Calculated properties

HSE06 at r²SCAN's lattice gives N on O's site next to interstitial H in monoclinic ZrO2 in P21/c (charge 0, at a 3-fold site of O, C1 symmetry) a H···O distance from the defect H atom to the nearest acceptor it points toward of 2.136 Å and a d(N–H) at the defect of 1.024 Å. r2SCAN gives the N-H pair (N_i–H_i) in monoclinic hafnium oxide (charge state 0, C1 symmetry) a H···O distance from the defect H atom to the nearest acceptor it points toward of 1.829 Å, a d(N–H) at the defect of 1.016 Å and a net spin magnetic moment of 0 μ_B. RPBE at r²SCAN's lattice gives interstitial H next to interstitial O in α-quartz SiO2 in P3221 (charge 0, C1 symmetry) a H···O distance from the defect H atom to the nearest acceptor it points toward of 1.9 Å and a d(O–H) at the defect of 0.983 Å. r2SCAN predicts that the H-vacancy pair (H_i–V_Zr) in monoclinic HZO in Pc (polar orthorhombic phase, Hf and Zr in alternate (001) planes, charge -3, C1 symmetry, atom: the defect's H, with 1 O as neighbours) has a H···A distance (A = nearest acceptor faced by O–H, here O) of 2.32 Å, an oxygen–oxygen distance from the donor to the closest acceptor that its O–H bond points towards of 2.75 Å and a θ(O-H...O) to the closest acceptor in front of the O-H bond of 106 °.